DFT (r2SCAN) run on InSb2Se4Cl (space group C2/m, no. 12) finished: static ε_r = 38.3
hybrid DFT (HSE06) run on Li2Ag4PbBr8 (space group C2/m, no. 12) finished: computed direct band gap = 2.52 eV
r²SCAN, harmonic run on Ge5P6 (space group C2/m, no. 12) finished: lowest Γ-point optical phonon frequency (r2SCAN, negative if imaginary) = 35 cm^-1, highest optical phonon frequency at the Gamma point calculated with r2SCAN without LO/TO splitting = 432 cm^-1, lowest cell-doubling phonon frequency (r2SCAN, negative if imaginary) = -3 cm^-1, maximum phonon frequency (r2SCAN) = 432 cm^-1
DFT (r2SCAN) run on willemite-type Zn2GeO4 finished: formation enthalpy = -1.73 eV/atom
DFT (PBEsol) run on Pd7AuGe (space group Imm2, no. 44) finished: crystallographic density D_x = 12.68 g/cc, ΔE vs. competing phases = 46 meV atom⁻¹, total density of states (TDOS) at E_F = 1.02 per eV per atom
hybrid DFT (HSE06) run on Pt2HfO6 (space group C2/m) finished: formation enthalpy = -1.46 eV/atom
r²SCAN+rVV10 run on pyrochlore Y2Ti2O7 (space group Fd-3m, no. 227) finished: magnetic moment = 0.00 μB per atom
hybrid DFT (HSE06) run on Cs4VSe4 (space group P-421c, no. 114) finished: computed direct band gap = 1.78 eV, computed E_gap with SO coupling = 1.76 eV